| Formula | Theory | Remark | Zero-point energy correction to the permeation barrier from the adsorption site [eV] |
|---|---|---|---|
| one H atom on free-standing graphene with a six-atom hole (one ring) whose 6 rim atoms each carry one H | r²SCAN+rVV10 | changing places with one of the sheet's atoms may be far easier; changing places with one of the sheet's atoms is probably far easier | -0.25 |
| one Cl atom on free-standing graphene with a divacancy whose 4 rim atoms are replaced by N and O in turn | r²SCAN+rVV10 | bonds of the sheet break open; the atom probably desorbs more easily than it passes | 0.01 |